First-principles data

* La2AuCdSi2 (P-6m2): r²SCAN calculated band-gap energy 0.00 eV
* BeOsSi (I4mm): r2SCAN0 calculated band-gap energy 2.04 eV
* Sb8Se9 (R-3m), +2% (0001) biaxial strain: HSE calculated band-gap energy 0.00 eV
* Cu2CdGeSe2Te2 (C2): HSE calculated band-gap energy 0.83 eV
* Ta3Cu2 (I4/mmm): r2SCAN+rVV10 calculated band-gap energy 0.00 eV
* CoCuO4 (I41md): HSE calculated band-gap energy 0.00 eV
* Sc2Hf3Fe (P63/mmc): SOGGA calculated band-gap energy 0.00 eV
* ScNb3C2P2 (P3m1): r²SCAN calculated band-gap energy 0.00 eV
* La2Rh4PdAs3 (P-4m2): r2SCAN-L calculated band-gap energy 0.00 eV
* Ga5Al2Sb7 (I-4m2), +2.4% [001] uniaxial strain: r²SCAN calculated band-gap energy 0.62 eV
* Mg5Pd4Co (P4/mmm): r²SCAN calculated band-gap energy 0.00 eV
* Cd3HfRh8 (P3m1), keeping the Mg3HfRh8 lattice: HSE calculated band-gap energy 0.00 eV